We ran r²SCAN (VASP, on a learned potential's structure, coarse mesh) on a Σ27(552) grain boundary in Mo with S for its tight atom and found that its segregation energy per defect is -2.62 eV.

When the Mo Σ5(310) grain boundary with substitutional O at the tight site is calculated with r²SCAN (our DFT code, on a learned potential's structure, grain ang: 16, mesh ang: 48, relaxed ang: 10), the segregation energy per defect is -2.25 eV.